DFT results

Within r²SCAN, the Ni-Pd-Pt compound Ni$_{3}$Pd$_{3}$Pt$_{2}$ (Immm) is found to have a magnetization of 0.48 T and a spin polarization at E$_{F}$ of -76 %.